{"compound": "the reaction MoCp(CO)2(NO)* → Mo(CO)2(NO)* + (Cp)* on Mo(110) precovered with 1.1 (Cp) per nm²", "system": "1.75 nm² cell", "method": "harmonic transition-state theory on r²SCAN+rVV10//rev-vdW-DF2", "remark": "the same calculation in rev-vdW-DF2 missed its lab check on clean surfaces' barriers; DFT didn't follow the whole path; may be too fast, as any rise to the separated fragments isn't counted", "log10 of the probability of reaction per impinging gas molecule at 300 °C, provided the layer does not block it": 0.0}